First-principles data

Q: What does HSE06 hybrid DFT give for a thin film exposing the (100) face of CuGa2AsTe2 (≈10-Å-thick layer, indices in the ordered crystal's lattice basis)?
A: The ionization potential (IP) is 4.37 eV.